DFT results

With r2SCAN, we obtain for a neutral rhodium vacancy in monoclinic RhSn$_{4}$ (C2/m, monoclinic) (30 atoms/cell) a N(E) within ~0.4 eV of E$_{F}$ of 0.406 states/eV per atom.